{"compound": "magnesium gallate", "space_group": "Cmcm, orthorhombic", "experimental value": "MgGa2O4 (spinel, Fd-3m): refractive index = 2 (single crystal, at 300 nm, ellipsometry)", "method": "HSE06+BSE", "refractive index at 589 nm including excitonic effects": 1.962}
{"compound": "AlGeS", "space_group": "R-3m, rhombohedral", "method": "HSE06+D3(BJ)", "theoretical electronic band gap [eV]": 1.00}
{"compound": "V2NiSi2", "space_group": "P4/mbm, tetragonal", "method": "WC", "mean density of states in a window of roughly ±0.2 eV centred on E_F [states/eV per atom]": 0.858}
{"compound": "MgNb2S6", "space_group": "C2/m", "method": "PBEsol", "cell volume per atom [Å³ per atom]": 25.0}
{"compound": "MoNiCu2", "space_group": "P4mm, tetragonal", "method": "LDA", "cell volume per atom [Å³ per atom]": 11.7}
{"compound": "TiSi2C3", "space_group": "P3m1, trigonal", "system": "-0.5% biaxial strain in the (10-10) plane", "method": "r2SCAN", "cell volume per atom [Å³ per atom]": 11.2}
{"compound": "tantalum phosphide", "space_group": "I4_1md, tetragonal", "system": "-1.2% uniaxial strain along [001]", "method": "r2SCAN", "cell volume per atom [Å³ per atom]": 15.6}
{"compound": "CaFeRuGe2", "space_group": "I-4m2, tetragonal", "method": "HSE06", "theoretical electronic band gap [eV]": 0.00}
{"compound": "SnGeO4", "space_group": "Cmmm, orthorhombic", "system": "+3% biaxial strain in the (001) plane, other dimensions held", "method": "GW (G0W0@HSE06)", "theoretical electronic band gap [eV]": 2.94}
{"compound": "Hf2TiSe6", "space_group": "R-3, rhombohedral", "method": "LDA", "cell volume per atom [Å³ per atom]": 22.1}
{"compound": "HfRhNiCu", "space_group": "Pmmm", "method": "r2SCAN+rVV10", "heat of formation [eV per atom]": -0.56}
{"compound": "LiHgI3", "space_group": "C2/m", "method": "r2SCAN", "theoretical electronic band gap [eV]": 1.79}
{"compound": "TiIrCoGe", "space_group": "I-4m2, tetragonal", "system": "+2% uniaxial strain along [001]", "method": "PBEsol", "lowest zone-centre optic mode frequency (negative when imaginary) [1/cm]": 117.0}
{"compound": "Sr4As", "space_group": "Pm-3m, cubic", "method": "PBEsol", "remark": "doubtful", "electrical resistivity at 300 K [μΩ cm]": 97.2}
{"compound": "Hg2ZnSe3", "space_group": "P3m1, trigonal", "system": "at 2 GPa", "method": "r2SCAN", "lowest zone-centre optic mode frequency (negative when imaginary) [1/cm]": 14.89}
{"compound": "Ba4PtP", "space_group": "P2/m, monoclinic", "system": "-0.5% biaxial strain in the (010) plane", "method": "rMGGAC", "mean density of states in a window of roughly ±0.2 eV centred on E_F [states/eV per atom]": 0.609}
{"compound": "Ge5Si", "space_group": "P3m1, trigonal", "system": "-0.8% uniaxial strain along [0001]", "method": "PBEsol", "cell volume per atom [Å³ per atom]": 22.1}
{"compound": "ZnGa2SiAs4", "space_group": "I-42m, tetragonal", "method": "PET-OMAD-S (machine-learned potential)", "remark": "without LO-TO splitting", "top zone-centre optical mode [1/cm]": 376}
{"compound": "Be2PdO4", "space_group": "Cmmm, orthorhombic", "method": "r2SCAN", "theoretical minimum direct band gap [eV]": 2.155}
{"compound": "CaH4O2BrCl", "space_group": "Cm, monoclinic", "method": "PBEsol", "harmonic mean of the directional hole effective masses [m₀]": 1.710}
{"compound": "ZnGaAlS2O2", "space_group": "C2, monoclinic", "system": "+2% biaxial strain in the (001) plane, other dimensions held", "method": "MACE-MPA-0 (machine-learned potential)", "remark": "without LO-TO splitting", "top zone-centre optical mode [1/cm]": 649}
{"compound": "MgTaAu2", "space_group": "Pmmm", "method": "HSE06", "mean density of states in a window of roughly ±0.2 eV centred on E_F [states/eV per atom]": 0.457, "mean magnitude of the group velocity on the Fermi surface [10⁵ m/s]": 7.666, "Hill-averaged shear modulus G_H [GPa]": 52.07, "Young's modulus E in the Hill approximation [GPa]": 138.0, "polycrystalline Poisson's ratio ν (Hill average)": 0.325, "polycrystalline P-wave velocity [km s⁻¹]": 3.750}
{"compound": "L12 HfPt3", "space_group": "Pm-3m, cubic", "method": "PET-OMAD-S (machine-learned potential)", "largest normal-mode wavenumber at the simulation cell's Brillouin-zone center [1/cm]": 173.3}
{"compound": "NbMoGe2", "space_group": "Imm2, orthorhombic", "method": "PET-OMat-S (machine-learned potential)", "heat of formation [eV per atom]": -0.09}